Computed values

According to DFT-r2SCAN, SnBe2As3 [Cc, #9] has a Fermi-level density of states g(EF) in the presence of SOC of 0.33 per eV per atom.